DFT results

Q: What does AK13 give for Al2InN4Y (P3m1, #156)?
A: The theoretical bandgap is 2.26 eV.

Q: What does GGA-PBEsol give for AgAlCu (Imma, #74)?
A: The average volume per atom is 14.3 Å^3/atom.

Task: estimate the r²SCAN result for GeO8PbS2 (R-3m, #166) (same cell size and shape as BaGeS2O8).
Answer: theoretical min. direct gap 3.628 eV

As measured, unstrained BiFeO3 (R3c) has an ordered moment of 3.8 μB (for Fe, approximate).
Q: What does r2SCAN+rVV10 give for BiFeO3 (P4mm) (-1.5% uniaxial strain along [100])?
A: The highest spin moment of any atom is 3.933 Bohr magnetons, the E(ε) − E(0) is 1.451 meV per atom and the axial stress under uniaxial loading (tensile positive) is -2.302 GPa.

Q: What does HSE give for Ca3SnF2 (Cmcm) (at 1.5 GPa)?
A: The longest Sn–X distance (X = first-shell neighbor) is 3.477 angstrom and the relative change in volume ΔV/V_0 is -3.183 %.

Q: What does GGA-PBEsol give for Ti4NiGaN2 (P-6m2) (-1% uniaxial strain along [1-100])?
A: The theoretical bandgap is 0.00 eV.

Task: estimate the WC result for B19 PtTi.
Answer: DOS near E_F (about ±0.2 eV) 1.013 states/eV per atom and Fermi velocity averaged over the Fermi surface 3.327 10⁵ m/s

Task: estimate the GGA-PBEsol result for LiNaS2Zn (P3m1, #156).
Answer: ΔH_f -1.08 eV atom⁻¹

Q: What does GGA-PBEsol give for Nb4Ni (C2/m, #12) (same cell size and shape as WNb4)?
A: The DOS near E_F (about ±0.2 eV) is 1.150 states/eV per atom.

Task: estimate the GGA-PBEsol result for WPt2Co (Cmcm) (at 6 GPa).
Answer: average volume per atom 13.6 Å^3/atom

Q: What does PET-OMat-S (machine-learned potential) give for Al5NiTi4 (P4/mmm, #123) (remark: without LO-TO splitting)?
A: The highest phonon wavenumber at q = 0 (without LO–TO splitting) is 330 cm^-1.

Q: What does PET-OMAD-S (machine-learned potential) give for Ge2PbSi5 (Pmm2, #25) (ε_[001] = +1.2%, uniaxial)?
A: The average volume per atom is 22.8 Å^3/atom.